- amorphous SiO<sub>2</sub>/HfO<sub>2</sub> stack with an oxide layer whose cations are 50% cesium and 50% sodium: r2SCAN meta-GGA (remark: a learned potential made the glass) ΔV<sub>th</sub> -2.33 V, added thickness 2.77 angstrom, E<sub>form</sub> per cation w.r.t. crystalline oxide -1.46 eV
- amorphous SiO2/HfO2 with an oxide layer of Be: r2SCAN meta-GGA (remark: a learned potential made the glass) ΔV<sub>th</sub> 0.151 V, added thickness 1.14 angstrom, E<sub>form</sub> per cation w.r.t. crystalline oxide 0.498 eV
- amorphous SiO2/HfO2 with an oxide layer of 50% La and 50% Tc: r2SCAN meta-GGA (remark: a learned potential made the glass) ΔV<sub>th</sub> -0.460 V, added thickness 4.41 angstrom, E<sub>form</sub> per cation w.r.t. crystalline oxide -0.471 eV
- amorphous SiO<sub>2</sub>/HfO<sub>2</sub> stack with an oxide layer whose cations are 50% lithium and 50% yttrium: r2SCAN meta-GGA (remark: a learned potential made the glass) ΔV<sub>th</sub> -0.750 V, added thickness 1.73 angstrom, E<sub>form</sub> per cation w.r.t. crystalline oxide -0.354 eV
- amorphous SiO<sub>2</sub>/HfO<sub>2</sub> stack with an oxide layer whose cations are 50% bismuth and 50% cerium: r2SCAN meta-GGA (remark: a learned potential made the glass) ΔV<sub>th</sub> -0.582 V, added thickness 3.08 angstrom, E<sub>form</sub> per cation w.r.t. crystalline oxide 0.076 eV
- amorphous SiO2/HfO2 with an oxide layer of 75% In and 25% Y: r2SCAN meta-GGA (remark: a learned potential made the glass) ΔV<sub>th</sub> -0.338 V, added thickness 2.43 angstrom, E<sub>form</sub> per cation w.r.t. crystalline oxide 0.235 eV
- amorphous SiO<sub>2</sub>/HfO<sub>2</sub> stack with an oxide layer whose cations are 75% rubidium and 25% lanthanum: r2SCAN meta-GGA (remark: a learned potential made the glass) ΔV<sub>th</sub> -1.80 V, added thickness 2.92 angstrom, E<sub>form</sub> per cation w.r.t. crystalline oxide -1.48 eV
- amorphous SiO<sub>2</sub>/HfO<sub>2</sub> stack with an oxide layer whose cations are 75% aluminum and 25% niobium: r2SCAN meta-GGA (remark: a learned potential made the glass) ΔV<sub>th</sub> 0.291 V, added thickness 2.31 angstrom, E<sub>form</sub> per cation w.r.t. crystalline oxide 0.300 eV
- amorphous SiO<sub>2</sub>/HfO<sub>2</sub> stack with an oxide layer whose cations are 50% aluminum and 50% europium: r2SCAN meta-GGA (remark: a learned potential made the glass) ΔV<sub>th</sub> -0.202 V, added thickness 2.31 angstrom, E<sub>form</sub> per cation w.r.t. crystalline oxide 0.016 eV
- amorphous SiO<sub>2</sub>/HfO<sub>2</sub> gate stack with MgO_x dipole layer: r2SCAN meta-GGA (remark: a learned potential made the glass) ΔV<sub>th</sub> -0.404 V, added thickness 1.50 angstrom, E<sub>form</sub> per cation w.r.t. crystalline oxide 0.069 eV
- amorphous SiO<sub>2</sub>/HfO<sub>2</sub> stack with an oxide layer whose cations are 75% tungsten and 25% tellurium: r2SCAN meta-GGA (remark: a learned potential made the glass) ΔV<sub>th</sub> -0.595 V, added thickness 4.23 angstrom, E<sub>form</sub> per cation w.r.t. crystalline oxide 0.095 eV
- amorphous SiO<sub>2</sub>/HfO<sub>2</sub> stack with an oxide layer whose cations are 50% niobium and 50% tellurium: r2SCAN meta-GGA (remark: a learned potential made the glass) ΔV<sub>th</sub> -0.628 V, added thickness 3.52 angstrom, E<sub>form</sub> per cation w.r.t. crystalline oxide -0.147 eV